CH3N(CH)CH2CH2N(CH3)CH3 adsorbate on Ni2Al3(10-11), Al-terminated / rev-vdW-DF2 / d_min(C–Al), adsorbate C to surface Al 2.03 Å / d_min(N–Al), adsorbate N to surface Al 2.19 Å / longest intra-adsorbate C-N bond length 1.52 Å / d(C–C) in the adsorbate 1.53 Å